Calculated properties

* AgAs3 [I-42d], start: HSE06: G₀W₀@HSE06 with spin-orbit coupling G0W0 class margin 0.52 eV, signed inversion gap at the G0W0 level (negative when bands are inverted) -0.62 eV, lasting inversion energy E_inv at the G_0W_0 level -0.52 eV